Calculated properties

hexagonal Hf4C2AsP (P-6m2) / r2SCAN / real part ε_1 of the complex permittivity for 633 nm light 8.3 / imaginary part of the relative permittivity at 633 nm 14
rhombohedral Y8GeTe4Se3 (R-3m) / r2SCAN+rVV10 / real part ε_1 of the complex permittivity for 633 nm light 0.86 / imaginary part of the relative permittivity at 633 nm 6.2
tetragonal LaAu4Cd2 (I4/mmm) / r2SCAN / real part ε_1 of the complex permittivity for 633 nm light -5.4 / imaginary part of the relative permittivity at 633 nm 22
rhombohedral SrPd2Ge (R-3m) / r2SCAN / real part ε_1 of the complex permittivity for 633 nm light -4.3 / imaginary part of the relative permittivity at 633 nm 6.9